{"compound": "the gas-phase dissociative electron attachment e⁻ + RuCl2(NH2) → RuCl2⁻ + NH2", "method": "PBE0-D3(BJ)//ωB97X-D3(BJ)", "remark": "not checked against measurements", "thermochemical threshold energy at 0 K [eV]": -0.30}
{"compound": "gas-phase ion-pair formation e⁻ + W(O)Me → WMe⁺ + O⁻ + e⁻", "method": "PBE0-D3(BJ)//ωB97X-D3(BJ)", "remark": "not checked against measurements", "thermochemical threshold energy at 0 K [eV]": 13.10}
{"compound": "the gas-phase dissociative ionization e⁻ + AsCl2(NEtMe) → AsCl(NEtMe) + Cl⁺ + 2 e⁻", "method": "B2GP-PLYP-D3(BJ)//ωB97X-D3(BJ)", "remark": "not checked against measurements", "thermochemical threshold energy at 0 K [eV]": 16.18}
{"compound": "gas-phase ion-pair formation e⁻ + Ru(allyl)I → Ru(allyl)⁺ + I⁻ + e⁻", "method": "PBE0-D3(BJ)//ωB97X-D3(BJ)", "remark": "not checked against measurements", "thermochemical threshold energy at 0 K [eV]": 6.63}
{"compound": "gas-phase dissociative ionization e⁻ + C5Me5H → C9H13 (SMILES CC1=C(C)C(C)=C(C)[CH]1) + CH3⁺ + 2 e⁻", "system": "parent molecule: pentamethylcyclopentadiene", "method": "ωB97M-V//ωB97X-D3(BJ)", "thermochemical threshold energy at 0 K [eV]": 12.61}
{"compound": "gas-phase ion-pair formation e⁻ + InMe(OiPr) → In(OiPr)⁺ + CH3⁻ + e⁻", "method": "ωB97M-V//ωB97X-D3(BJ)", "remark": "not checked against measurements", "thermochemical threshold energy at 0 K [eV]": 8.80}
{"compound": "the gas-phase dissociative electron attachment e⁻ + RuO3 → RuO2 + O⁻", "method": "CCSD(T)//ωB97X-D3(BJ)", "remark": "not checked against measurements; some of this molecule's thresholds have a large triples correction", "thermochemical threshold energy at 0 K [eV]": 3.19}
{"compound": "gas-phase electron-impact dissociative ionization e + FeI(CO)3 → FeI(CO)2⁺ + CO + 2e", "method": "r²SCAN-D4//ωB97X-D3(BJ)", "remark": "not checked against measurements; a ground state's spin is unsure", "thermochemical threshold energy at 0 K [eV]": 9.54}
{"compound": "gas-phase dissociative ionization e⁻ + CF3OCF=CF2 → CF3O⁺ (much stretched) + C2F3 + 2 e⁻", "system": "parent molecule: perfluoro(methyl vinyl ether)", "method": "B2GP-PLYP-D3(BJ)//ωB97X-D3(BJ)", "remark": "this method's mean absolute error is over its lab check's limit; DFT may falsely share the charge between the ion's pieces", "thermochemical threshold energy at 0 K [eV]": 17.50}
{"compound": "reaction IrH(CO)2(g) + e⁻ → IrH(CO)⁻(g) + CO(g)", "method": "PBE0-D3(BJ)//ωB97X-D3(BJ)", "remark": "not checked against measurements; includes a large, rough spin-orbit shift", "thermochemical threshold energy at 0 K [eV]": 0.26}
{"compound": "gas-phase electron–TaCl2Br collision process yielding the TaClBr⁺ fragment ion, a neutral Cl atom and 2 free electrons", "method": "PBE0-D3(BJ)//ωB97X-D3(BJ)", "remark": "not checked against measurements; a ground state's spin is unsure", "thermochemical threshold energy at 0 K [eV]": 12.39}
{"compound": "the gas-phase dissociative electron attachment e⁻ + Mo(C6H6) → Mo⁻ + C6H6", "method": "PBE0-D3(BJ)//ωB97X-D3(BJ)", "remark": "not checked against measurements", "thermochemical threshold energy at 0 K [eV]": 0.59}
{"compound": "gas-phase dissociative ionization e⁻ + Al(iPr)Cl2 → AlCl2 + iPr⁺ + 2 e⁻", "method": "B2GP-PLYP-D3(BJ)//ωB97X-D3(BJ)", "remark": "not checked against measurements", "thermochemical threshold energy at 0 K [eV]": 10.40}
{"compound": "the gas-phase dissociative electron attachment e⁻ + CF → C + F⁻", "method": "B2GP-PLYP-D3(BJ)//ωB97X-D3(BJ)", "remark": "not checked against measurements", "thermochemical threshold energy at 0 K [eV]": 2.24}
{"compound": "gas-phase dissociative ionization e⁻ + SiCl(NHMe) → SiCl⁺ + NHMe + 2 e⁻", "method": "B2GP-PLYP-D3(BJ)//ωB97X-D3(BJ)", "remark": "not checked against measurements", "thermochemical threshold energy at 0 K [eV]": 11.55}
{"compound": "gas-phase dissociative electron attachment e⁻ + SiMe(OEt) → SiMe + OEt⁻", "method": "B2GP-PLYP-D3(BJ)//ωB97X-D3(BJ)", "remark": "not checked against measurements", "thermochemical threshold energy at 0 K [eV]": 3.10}
{"compound": "gas-phase dissociative electron attachment e⁻ + ZrCpH → ZrH⁻ + Cp", "method": "PBE0-D3(BJ)//ωB97X-D3(BJ)", "remark": "not checked against measurements", "thermochemical threshold energy at 0 K [eV]": 4.01}
{"compound": "gas-phase dissociative ionization e⁻ + ZnCl(hmds) → ZnCl + hmds⁺ (rearranged) + 2 e⁻", "system": "hmds: bis(trimethylsilyl)amido", "method": "r²SCAN-D4//ωB97X-D3(BJ)", "remark": "not checked against measurements", "thermochemical threshold energy at 0 K [eV]": 9.52}
{"compound": "gas-phase dissociative ionization e⁻ + Cu(NMe2)2 → Cu(NMe2) + NMe2⁺ + 2 e⁻", "method": "ωB97M-V//ωB97X-D3(BJ)", "remark": "not checked against measurements; a ground state's spin is unsure; the ion is taken intact, though it has a lower isomer", "thermochemical threshold energy at 0 K [eV]": 11.27}
{"compound": "the gas-phase dissociative electron attachment e⁻ + Sn(O)Me → SnMe + O⁻", "method": "B2GP-PLYP-D3(BJ)//ωB97X-D3(BJ)", "remark": "not checked against measurements", "thermochemical threshold energy at 0 K [eV]": 2.11}
{"compound": "gas-phase dissociative electron attachment e⁻ + SnMe2(vinyl) → SnMe(vinyl)⁻ + CH3", "method": "B2GP-PLYP-D3(BJ)//ωB97X-D3(BJ)", "remark": "not checked against measurements", "thermochemical threshold energy at 0 K [eV]": 0.65}
{"compound": "gas-phase ion-pair formation e⁻ + GaMe(iPr) → GaMe⁺ + iPr⁻ + e⁻", "method": "CCSD(T)//ωB97X-D3(BJ)", "remark": "not checked against measurements", "thermochemical threshold energy at 0 K [eV]": 9.15}
{"compound": "the gas-phase dissociative ionization e⁻ + ZnEt(SiMe3) → ZnEt + SiMe3⁺ + 2 e⁻", "method": "B2GP-PLYP-D3(BJ)//ωB97X-D3(BJ)", "remark": "not checked against measurements", "thermochemical threshold energy at 0 K [eV]": 8.96}
{"compound": "gas-phase dissociative ionization e⁻ + Me2S → CH3SCH2⁺ + H + 2 e⁻", "system": "parent molecule: dimethyl sulfide", "method": "r²SCAN-D4//ωB97X-D3(BJ)", "remark": "not checked against measurements", "thermochemical threshold energy at 0 K [eV]": 10.86}